First-principles data

1. ZrTiAg in No. 107: LDA density of states within about 0.2 eV of the Fermi level 0.769 states/eV per atom, mean Fermi velocity 3.086 10⁵ m/s
2. V2Pd in No. 129, at 6 GPa: SCAN density of states within about 0.2 eV of the Fermi level 0.844 states/eV per atom